With DFT-PBEsol, we obtain for a neutral Co vacancy in NaYCo4O8 (F-43m) (28-atom cell, from the pure elements) (remark: doubtful: a reported test of magnetic order or of stability may not show what is said of it) an E_f of 2.3 eV.